Computed values

- orthorhombic InCdBr3(001) surface (space group Pnma), d_slab = 15.1 Å: PET-OMat-S (machine-learned potential) surface energy γ 0.04 J m-2
- rhombohedral Ag3Bi3ZrS8 (space group R-3m): r2SCAN+rVV10 average electron effective mass 0.26 m0